DFT results

[HSE06] CaCoNpO6 (space group P-31c): calculated smallest direct gap = 2.54 eV, calculated E_g (with SOC) = 2.21 eV, calculated direct band gap with SOC = 2.21 eV
[r2SCAN] La5TaN6 (space group No. 12): C46 = -0.4 GPa
[r2SCAN] Au2GaBi (space group No. 12): ρλ along the worst axis = 9.98 ×10⁻¹⁶ Ω m²
[r2SCAN] CsCd(NO2)3 (space group No. 146): electron occupation of the 5p subshell per cesium atom = 6.0, occupied Cs 5p band centre relative to the VBM = -6.45 eV, electron occupation of the 4d subshell per cadmium atom = 10, occupied Cd 4d band centre relative to the VBM = -7.00 eV, electron occupation of the 2p subshell per nitrogen atom = 2.6, occupied N 2p band centre relative to the VBM = -6.68 eV
[r2SCAN] Zr6FeGe2 (space group P-62m): ħω_p = 2.68 eV, rms Fermi velocity ⟨v_F²⟩^(1/2) = 2.59 ×10⁵ m/s, electrical resistivity times electron MFP = 20.0 ×10⁻¹⁶ Ω m², lowest plasma frequency ω_p = 2.12 eV, ħω_p (max) = 3.53 eV, resistivity–mean free path product along the best axis = 12.0 ×10⁻¹⁶ Ω m²
[r2SCAN] Sr2Pd3Zn5 (space group No. 72): average volume per atom = 19.9 Å³/atom
[r2SCAN] Ba2Zn3Al2 (space group No. 12): electron occupation of the 5p subshell per barium atom = 6.0, centroid of the occupied Ba 5p PDOS (E_F = 0) = -13.78 eV, electron occupation of the 3d subshell per zinc atom = 10, centroid of the occupied Zn 3d PDOS (E_F = 0) = -7.32 eV, electron occupation of the 3p subshell per aluminum atom = 3.0, centroid of the occupied Al 3p PDOS (E_F = 0) = -2.09 eV
[r2SCAN] ScNi6In6 (space group Immm): local magnetic moment on Sc = 0.04 μ_B
[r²SCAN+rVV10] Tl3Sc2PuSe6 (space group No. 12): conduction-band density-of-states effective mass = 13 m_e, conduction-band effective DOS at 300 K = 1.2e+21 cm^-3, splitting between the lowest CB and the next like-spin CB = 0.01 eV, valence-band hole effective mass = 12 m_e, density of states effective mass of holes = 3.4 m_e, effective density of states in the valence band at 300 K = 1.6e+20 cm^-3
[r2SCAN] RhPd2Pt9 (space group No. 123): logarithmic volume derivative of the magnetic moment = 4.97, bulk modulus B = 247 GPa
[r²SCAN+rVV10] C3H13Cl2N3OPt (space group P-1): conduction-band effective mass = 2.80 m_e
[r²SCAN+U] Pb2NiTeO6 (space group Fm-3m): principal component of the electric field gradient at the tellurium site = 0.074 ×10²¹ V/m², EFG asymmetry parameter η at the Te site = 0.00, principal component of the electric field gradient at the oxygen site = 11.6 ×10²¹ V/m², EFG asymmetry parameter η at the O site = 0.00, absolute value of the nuclear quadrupole coupling constant of oxygen = 7.16 MHz, highest pure quadrupole resonance frequency of oxygen = 2.15 MHz